triclinic titanium tantalum niobium nitride (Ti₆Ta₅NbN₁₄) (space group P1) was studied in r2SCAN, where its bulk modulus K equals 280 GPa. Within r2SCAN, trigonal HgInSbTe (space group P3m1) is found to have a bulk modulus K of 41 GPa. Within r²SCAN+U, orthorhombic LiW₃O₅N (space group Cmc2₁) is found to have a bulk modulus K of 106 GPa. Within r2SCAN, rhombohedral lutetium yttrium nitride (LuYN₂) (space group R3̄m) is found to have a bulk modulus K of 177 GPa. Within r2SCAN, Cu3Co3S8 (space group R-3m) is found to have a bulk modulus K of 115 GPa. Within r2SCAN, Sn4Bi (space group R-3m) is found to have a bulk modulus K of 51 GPa. tetragonal potassium indium telluride (KInTe₂) (space group I4/mcm) was studied in r²SCAN+rVV10, where its bulk modulus K equals 22 GPa. In the lab, CdGeAs2 (I-42d) shows a bulk modulus of 69.7 GPa. chalcopyrite cadmium germanium arsenide (space group I4̄2d) was studied in r2SCAN, where its bulk modulus K equals 61 GPa. orthorhombic CsSrAsSe₄ (space group P2₁2₁2₁) was studied in r²SCAN+rVV10, where its bulk modulus K equals 18 GPa. Within PBEsol, Ca2Y (space group I4/mmm) is found to have a bulk modulus K of 23 GPa. Within r2SCAN, monoclinic nickel metavanadate (space group P2₁/c) is found to have a bulk modulus K of 130 GPa. monoclinic magnesium cadmium telluride (MgCd₂Te₃) (space group Cc) was studied in r²SCAN+rVV10, where its bulk modulus K equals 41 GPa. monoclinic strontium tin telluride (Sr₄SnTe₅) (space group C2/m) was studied in r²SCAN+rVV10, where its bulk modulus K equals 38 GPa. Within r²SCAN+U, rhombohedral copper titanium tantalum oxide (Cu₃TiTa₃O₁₁) (space group R3̄c) is found to have a bulk modulus K of 216 GPa. monoclinic intermetallic RuInGa₂ (space group P2₁/c) was studied in r²SCAN+rVV10, where its bulk modulus K equals 115 GPa. orthorhombic tantalum chromium boride (TaCrB₂) (space group Amm2) was studied in PBEsol, where its bulk modulus K equals 302 GPa.